1. uncovered W(110) vs. NH$_2$/NH-terminated amorphous Si$_3$N$_4$ (4.3 and 4.3 per nm² respectively), initial uptake of HfCl4 after the inhibitor 1-hexene (100 Pa; a layer with a one-molecule gap in each cell wherever it stays), partial pressure of the precursor: 10 Pa: transition-state theory on r2SCAN+rVV10 (no better than guessing on published processes) (remark: this method missed its lab check on sticking probabilities; first steps on ideal surfaces, not a film's selectivity; one patch of a glass that a learned potential made; the limits are for a further step that takes 1 s or no time; the slab has a lower form; this approach missed its lab check on selectivity; uptake on Si3N4 may be too high; uptake on W(110) is rough) lower limit of log10 of the uptake rate on W(110) over that on Si3N4 (250 °C) -4.2, lower limit of log10 of the uptake rate on W(110) over that on Si3N4 (350 °C) -6.4, upper limit of log10 of the uptake rate on W(110) over that on Si3N4 (250 °C) -0.3, upper limit of log10 of the uptake rate on W(110) over that on Si3N4 (350 °C) -0.8
2. diamond cubic Si, Si vacancy adjacent to a substitutional Sn dopant, charge 0, spin 1, about D3d symmetry, nucleus: Si with 4 Si at 2.35 to 2.36 Å, 3.89 Å from the atom with the most spin, mean of 12 alike: r2SCAN on HSE06 geometries (remark: the ground state is unsure) net spin on the atom (in its Voronoi cell) 0.020 electrons
3. Ti(cyclo[CCHCHCHCH])Cl3 adsorbed on N/Ti-terminated TiN(100): rev-vdW-DF2 longest Ti-Cl bond length within the adsorbate 2.49 Å
4. antipolar orthorhombic (Pbca) Hf0.5Zr0.5O2 with Sr on 6.25% of the cation sites and compensating vacancies on 3.12% of the O sites, stress-free, one quasi-random Hf15Zr15Sr2O62 cell: r2SCAN+rVV10 effective coordination number of Sr 6.0, mean bond length of Sr 2.463 Å, effective coordination number of Hf 6.6, mean bond length of Hf 2.124 Å, effective coordination number of Zr 6.5, mean bond length of Zr 2.142 Å
5. InGaZnO$_4$ in the amorphous phase, O atom (of a hydroxyl; neighbours Ga at 1.83 Å (which has 4 O), Zn at 1.97 Å (4 O); H at 1.003 Å; 1.0 Å from the defect) at interstitial H (charge -1; as a hydroxyl; nearest metals Zn at 2.4 Å, Ga at 2.5 Å, Ga at 2.5 Å, In at 2.7 Å and Zn at 3.2 Å): HSE06 ΔSCF on r2SCAN geometries (remark: a learned potential made the glass; metals trap two of the electrons, and in HSE06 such forms are almost never as stable as charge +1; includes a lasting rearrangement of the glass; without the cell's charged background, about 0.2 eV higher per unit of positive charge) core-level O 1s binding-energy shift (relative to its element's mean in the defect-free film) 1.01 eV
6. gas-phase dissociation Mo(MeCp)(CO)2(NO) → Mo(MeCp)(CO)2 + NO: r2SCAN-D4//ωB97X-D3(BJ) (remark: not checked against measurements) bond dissociation energy at 0 K 3.78 eV
7. rutile SnO$_2$, Mn-on-Sn substitution: r²SCAN unpaired electrons (charge 0) 3, local moment on the Mn atom (charge 0, in its PAW sphere) 2.88 μB
8. unsupported monoclinic θ-Al$_2$O$_3$(010) film (C2/m, 7 cation layers), hkl relative to a 11.8 Å × 2.9 Å × 5.6 Å cell, unpassivated: LDA on r2SCAN+rVV10 geometries (remark: not checked against measurements) energy of the crystal that it was cut from relative to the bulk α (corundum, R-3c) phase 127.8 meV per cation